Calculated properties

| compound | functional | remark | result |
|---|---|---|---|
| the Σ19 (32-50) twin boundary in WC-type TaN | PBEsol + Landauer transport | the same calculation in r2SCAN missed its lab check on pure metals' clean boundaries; a lower structure may exist; sensitive to the cell, as the crystal has few channels | specific resistance 308 fΩ m²; average reflection probability R 93.3 %; area-normalized Landauer conductance 0.003026 ×10¹⁵ S/m² |
| the Σ19 (331) twin boundary in B20 CoSi | r2SCAN + Landauer transport | this method missed its lab check on pure metals' clean boundaries; sensitive to the cell, as the crystal has few channels; may not be converged | specific resistance 58.1 fΩ m²; average reflection probability R 79.5 %; area-normalized Landauer conductance 0.01367 ×10¹⁵ S/m² |
| the asymmetric 21.8° grain boundary (1 -5 3)/(1 -17 5) (Σ21) in bcc W | PBEsol + spin-orbit coupling + Landauer transport | the same calculation in r2SCAN missed its lab check; may not be converged | specific resistance 1.52 fΩ m²; R̄ (incident from (1 -5 3) grain) 54.0 %; R̄ (incident from (1 -17 5) grain) 55.5 %; area-normalized Landauer conductance 0.3596 ×10¹⁵ S/m² |